Calculated properties

BaLa27As26 [Pm-3m], (111) surface; r2SCAN+rVV10 (remark: perhaps lowered by a distortion); surface energy per unit area 0.85 J m-2
Ti-Ta-Re-Pd compound Ti3Ta2Re4Pd [P4/mmm], (001) face; r²SCAN; surface energy per unit area 3.17 J m-2
KBa2CuB12Se2 [C2221], (100) surface; r²SCAN (remark: may be polar); surface energy per unit area 0.75 J m-2
Zn24Be3S26 (zinc beryllium sulfide) [Cm], (10-1) face; r²SCAN; surface energy per unit area 0.58 J m-2
beta-CsSnI3(110); r2SCAN+rVV10 (remark: perhaps lowered by a distortion); surface energy per unit area 0.19 J m-2
CaGdSc4O8 (calcium gadolinium scandium oxide) [Pmn2_1], (011) face; r²SCAN; surface energy per unit area 1.34 J m-2
Ba3SrCa2Mo2O12 [P-4m2], (110) surface; r²SCAN; surface energy per unit area 0.97 J m-2
FeCo2B (iron cobalt boride) [Pnma], (021) face; r²SCAN; surface energy per unit area 2.74 J m-2